| Compound | Method | Remark | Gibbs free energy change of the reaction at 700 K and 1 bar [kJ/mol] |
|---|---|---|---|
| the gas-phase reaction [AlCl2(OAc)]2 → 2 AlCl2(OAc) | ωB97M-V//PBE0-D3(BJ) | not checked against measurements | 17 |